First-principles data

Q: What does r2SCAN meta-GGA give for an O atom (neighbours Ga at 1.85 Å (which has 4 O), In at 2.12 Å (5 O), In at 2.19 Å (4 O); 3.22 Å from the defect) at an O vacancy (charge +1; the missing O was bonded to 1 In and 3 Zn; nearest metals Zn at 1.9 Å, Zn at 2.0 Å, In at 2.2 Å, Zn at 2.4 Å and Ga at 3.4 Å) in InGaZnO4 with an amorphous structure (remark: not checked against measurements; a learned potential made the glass; it may ionize in a larger cell; this form is never the stable one in HSE06)?
A: The isotropic ¹⁷O hyperfine coupling is -101 MHz, the principal ¹⁷O hyperfine value (smallest in size) is -94.0 MHz, the principal ¹⁷O hyperfine value (middle in size) is -94.0 MHz and the principal ¹⁷O hyperfine value (largest in size) is -116 MHz.

Task: estimate the LAK on r2SCAN geometries result for an O atom (neighbours Zn at 1.98 Å (which has 4 O), Zn at 1.99 Å (4 O), In at 2.10 Å (5 O), In at 2.38 Å (6 O); 2.43 Å from the defect) at an O vacancy (charge +1; the missing O was bonded to 1 In and 2 Zn; nearest metals Zn at 1.7 Å, Zn at 2.2 Å, In at 2.2 Å, Zn at 2.8 Å and In at 3.2 Å) in amorphous In-Ga-Zn oxide (In:Ga:Zn = 1:1:2) (remark: not checked against measurements; a learned potential made the glass; it may ionize in a larger cell; this form is never the stable one in HSE06).
Answer: isotropic ¹⁷O hyperfine coupling -39.5 MHz, principal ¹⁷O hyperfine value (smallest in size) -32.0 MHz, principal ¹⁷O hyperfine value (middle in size) -32.3 MHz and principal ¹⁷O hyperfine value (largest in size) -54.1 MHz

Task: estimate the r2SCAN meta-GGA result for an O atom (neighbours Ga at 1.83 Å (which has 4 O), Ga at 1.86 Å (3 O), Zn at 2.07 Å (4 O); 2.73 Å from the defect) at an O vacancy (charge +1; the missing O was bonded to 3 Ga; nearest metals Ga at 1.6 Å, Ga at 1.9 Å, Ga at 2.2 Å, Zn at 3.4 Å and Ga at 3.5 Å) in amorphous GaZnO_x (Ga/Zn = 2/1) (remark: not checked against measurements; a learned potential made the glass; this form is never the stable one in HSE06).
Answer: isotropic ¹⁷O hyperfine coupling -32.8 MHz, principal ¹⁷O hyperfine value (smallest in size) -21.6 MHz, principal ¹⁷O hyperfine value (middle in size) -21.9 MHz and principal ¹⁷O hyperfine value (largest in size) -55.1 MHz

Task: estimate the HSE06 on r2SCAN geometries result for an O atom (neighbours Ga at 1.86 Å (which has 4 O), Zn at 1.97 Å (4 O), In at 2.19 Å (5 O), In at 2.35 Å (6 O); 3.06 Å from the defect) at an O vacancy holding one H (charge 0; as H on metal; the missing O was bonded to 2 In, 1 Ga and 1 Zn; nearest metals In at 2.0 Å, In at 2.0 Å, In at 2.6 Å, In at 3.3 Å and Ga at 3.5 Å) in amorphous In-Ga-Zn oxide (In:Ga:Zn = 5:1:3) (remark: not checked against measurements; a learned potential made the glass; the structure isn't a minimum in HSE06; it may ionize in a larger cell; this form is never the stable one in HSE06).
Answer: isotropic ¹⁷O hyperfine coupling -44.0 MHz, principal ¹⁷O hyperfine value (smallest in size) -35.8 MHz, principal ¹⁷O hyperfine value (middle in size) -35.8 MHz and principal ¹⁷O hyperfine value (largest in size) -60.3 MHz

Q: What does HSE06 on r2SCAN geometries give for an O atom (neighbours Ga at 1.83 Å (which has 4 O), Ga at 1.89 Å (3 O), Ga at 1.91 Å (5 O); 2.71 Å from the defect) at an O vacancy holding one H (charge 0; as H on metal; the missing O was bonded to 3 Ga; nearest metals Ga at 1.7 Å, Ga at 2.0 Å, Ga at 2.1 Å, Ga at 3.4 Å and Ga at 3.6 Å) in amorphous indium gallium zinc oxide with an atomic ratio of In:Ga:Zn = 1:3:2 (remark: not checked against measurements; a learned potential made the glass; this form is never the stable one in HSE06)?
A: The isotropic ¹⁷O hyperfine coupling is -38.5 MHz, the principal ¹⁷O hyperfine value (smallest in size) is -31.3 MHz, the principal ¹⁷O hyperfine value (middle in size) is -31.5 MHz and the principal ¹⁷O hyperfine value (largest in size) is -52.7 MHz.

Q: What does HSE06 on r2SCAN geometries give for an O atom (neighbours Ga at 1.84 Å (which has 3 O), Zn at 2.00 Å (4 O), Zn at 2.04 Å (4 O), Zn at 2.22 Å (4 O); 2.8 Å from the defect) at an O vacancy (charge +1; the missing O was bonded to 1 Ga and 2 Zn; nearest metals Ga at 1.8 Å, Zn at 1.9 Å, Zn at 2.0 Å, Zn at 3.2 Å and Ga at 3.2 Å) in amorphous Ga-Zn oxide (Ga:Zn = 1:5) (remark: not checked against measurements; a learned potential made the glass; this form is never the stable one in HSE06)?
A: The isotropic ¹⁷O hyperfine coupling is -55.0 MHz, the principal ¹⁷O hyperfine value (smallest in size) is -41.9 MHz, the principal ¹⁷O hyperfine value (middle in size) is -42.2 MHz and the principal ¹⁷O hyperfine value (largest in size) is -81.0 MHz.

Q: What does LAK on r2SCAN geometries give for an O atom (neighbours Ga at 1.82 Å (which has 4 O), Ga at 1.86 Å (5 O), Ga at 2.29 Å (5 O); 2.46 Å from the defect) at an O vacancy (charge +1; the missing O was bonded to 3 Ga; nearest metals Ga at 1.7 Å, Ga at 2.0 Å, Ga at 2.8 Å, Ga at 3.1 Å and Ga at 3.4 Å) in Ga2O3 with an amorphous structure (remark: not checked against measurements; a learned potential made the glass; it may ionize in a larger cell; this form is never the stable one in HSE06)?
A: The isotropic ¹⁷O hyperfine coupling is -73.4 MHz, the principal ¹⁷O hyperfine value (smallest in size) is -65.9 MHz, the principal ¹⁷O hyperfine value (middle in size) is -66.4 MHz and the principal ¹⁷O hyperfine value (largest in size) is -87.8 MHz.

Task: estimate the LAK on r2SCAN geometries result for an O atom (neighbours Ga at 1.87 Å (which has 4 O), Ga at 1.89 Å (3 O), Zn at 1.94 Å (4 O); 3.09 Å from the defect) at an O vacancy (charge +1; the missing O was bonded to 2 Ga and 1 Zn; nearest metals Ga at 1.8 Å, Zn at 2.5 Å, Ga at 2.7 Å, Zn at 3.6 Å and Ga at 3.7 Å) in amorphous GaZnO_x (Ga/Zn = 1/1) (remark: not checked against measurements; a learned potential made the glass; this form is never the stable one in HSE06).
Answer: isotropic ¹⁷O hyperfine coupling -74.0 MHz, principal ¹⁷O hyperfine value (smallest in size) -64.7 MHz, principal ¹⁷O hyperfine value (middle in size) -65.1 MHz and principal ¹⁷O hyperfine value (largest in size) -92.1 MHz